Calculated properties

Formula  Symmetry  Method  Remark  Mean distance between the iron site and the 12 closest atoms [Å]
Ta<sub>2</sub>CrMn<sub>2</sub>Fe  No. 12  r²SCAN  doubtful  2.648
FeRu<sub>3</sub>  No. 12  r²SCAN  not the ground state  2.663